Computed values

Crystal & System & Method & Remark & Result \\
\hline
a-HfO$_{2}$ with an OH site density of 6.7 sites/nm² & reaction C4H12NOSi* + H2O → C4H13NOSi + OH* at a full inhibitor layer of bis(dimethylamino)dimethylsilane (bound by SiMe2(NMe2)2 + H* → SiC4H12N* + C2H7N; 1.7 per nm²), supercell area 1.19 nm², p$_{gas}$ = 10 Pa & transition-state theory on r2SCAN+rVV10 & this method missed its lab check on layers' densities and losses; one patch of a glass that a learned potential made & Arrhenius activation energy of the reaction from the adsorbed state (250 °C) 0.47 eV; log10 of the prefactor of the reaction from the adsorbed state in s⁻¹ (250 °C) 11.9; log10 of the rate constant of the reaction from the adsorbed state in s⁻¹ (250 °C) 7.3; Arrhenius activation energy of desorption of the gaseous product (250 °C) 0.97 eV; log10 of the prefactor of desorption of the gaseous product in s⁻¹ (250 °C) 19.2; log10 of the rate constant of desorption of the gaseous product in s⁻¹ (250 °C) 9.8 \\
pristine Ru(0001) & 1-hexyne adsorbed, simulation cell cross-section 1.01 nm² & r2SCAN+rVV10 & - & molecular adsorption energy (negative if bound) -3.71 eV \\
Si(nPr)Cl3 adsorbed on TiN(111), with a full layer of NH in the places of the next N & non-dissociative adsorption, θ = 1.08 nm⁻² & r2SCAN+rVV10 & an idealized termination & net Bader charge on the adsorbate -0.01 e; work function change on adsorption 0.31 eV \\
the gas-phase dissociative ionization e⁻ + TeBr(NH2) → TeBr⁺ + NH2 + 2 e⁻ & - & PBE0-D3(BJ)//ωB97X-D3(BJ) & not checked against measurements & thermochemical threshold energy at 0 K 10.91 eV \\